Computed values

Crystal	System	Functional	Remark	Formation energy at the most stable site (charge +2) [eV]	Formation energy at the most stable site (charge 0) [eV]
oxygen vacancy in amorphous In–Ga–Zn–O (In:Ga:Zn = 1:4:1)	174-atom model no. 3, E$_{F}$ = E$_{CBM}$, chemical potential from ½O$_{2}$	DD-PBE0	a learned potential made the glass; not checked against measurements	3.95	2.74